Calculated properties

At the HSE06 + SOC level, tetragonal La$_{3}$WN$_{5}$ (No. 140) shows a undoped Seebeck coefficient (900 K) of 239 μV/K.
At the r²SCAN + SOC level, orthorhombic PdSe$_{2}$ (remark: The undoped crystal's own electrons and holes change the coefficient by 10 μV/K or more up to 10²⁰ per cm³ at 300 K, up to 10²⁰ at 600 K and up to 10²⁰ at 900 K, and the second set's often at heavier doping and lower temperature too. Those values, of which some even have their sign reversed, hang on the overlap, and on giving electrons and holes the same relaxation time. r2SCAN can close a real gap. HSE06 gives these bands a gap of 0.57 eV) shows a undoped Seebeck coefficient (300 K) of -42 μV/K, a undoped Seebeck coefficient (600 K) of -37 μV/K and a undoped Seebeck coefficient (900 K) of -26 μV/K.